First-principles data

r²SCAN on HSE06 geometries predicts that Pt on a lattice site complexed with Se on a lattice site (Pt_Si–Se_Si) in silicon (charge +1, spin 1/2, about C1 symmetry, nucleus: Se with 3 Si at 2.43 Å and 1 Pt at 2.52 Å, part of the defect, 2.52 Å from the atom with the most spin) (remark: sensitive to the k-mesh; rough, as it's sensitive to the k-mesh; the isotropic part lacks core polarization; in a test radical the isotropic part was over 25% off the all-electron value) has an isotropic part of the ⁷⁷Se hyperfine interaction of -12.3 MHz and an anisotropic ⁷⁷Se hyperfine coupling constant b (A∥ = a + 2b) of -3.40 MHz.